{"compound": "MgCdSn2O6", "space_group": "R3", "method": "WC", "remark": "doubtful: it includes the strain energy of another functional's geometry", "mixing enthalpy with respect to R-3 CdSnO3 and R-3 MgSnO3 [meV per atom]": 2.728}